Calculated properties

| crystal | symmetry | system | functional | result |
|---|---|---|---|---|
| Tb5GeTe5 | C2/m | - | r2SCAN meta-GGA | cell volume per atom 31.2 Å³/atom |
| tetragonal Tl<sub>3</sub>HgBr<sub>5</sub> | I4/mcm, No. 140 | (110) surface | r2SCAN meta-GGA | surface formation energy 0.13 J m⁻² |
| CdI2-type NiO<sub>2</sub> | - | N<sub>O</sub> | the study of a defect in HSE06 (with r2SCAN+rVV10's lattice and size correction) | acceptor transition level of the defect above the valence band maximum (HSE06) 1.53 eV; depth of the deepest CTL from the closest band edge (HSE06 hybrid functional) 0.97 eV |
| BiScO3 | C2/c | interstitial C | r2SCAN, against HSE06's band edges | donor level below the CBM 1.07 eV; depth of the defect's deepest level from the nearer band edge 1.22 eV |
| monoclinic La<sub>2</sub>IrGe | P2<sub>1</sub>/m, No. 11 | - | r2SCAN meta-GGA | B<sub>0</sub> 71 GPa |
| trigonal Bi<sub>4</sub>As<sub>2</sub>Se<sub>3</sub> | P-3m1, No. 164 | - | r2SCAN meta-GGA | formation energy per atom -0.22 eV per atom |
| Zn7AlSn8As16 | I-4 | - | HSEsol | formation energy per atom -0.23 eV per atom |
| orthorhombic MgGa<sub>2</sub>SiN<sub>4</sub> | Pmn2<sub>1</sub>, No. 31 | - | r2SCAN meta-GGA | total magnetic moment per atom 0.00 μB/atom |
| Zr3As | P42/n | (110) surface | r2SCAN meta-GGA | F adsorption energy (r2SCAN) -2.88 eV |
| orthorhombic ScWSi | Pnma, No. 62 | (001) surface | r2SCAN meta-GGA | surface formation energy 2.40 J m⁻² |
| monoclinic Ca<sub>4</sub>Al<sub>2</sub>Si<sub>2</sub>O<sub>11</sub> | C2, No. 5 | - | an optimally tuned hybrid | calculated band gap E<sub>g</sub> 8.00 eV |
| CaAl2O4 | P21 | - | a search for hops corrected in HSE06 (with a learned potential, which alone relaxed some or all structures) | E<sub>m</sub> (Cu_i, lowest-barrier path, HSE06) 1.369 eV |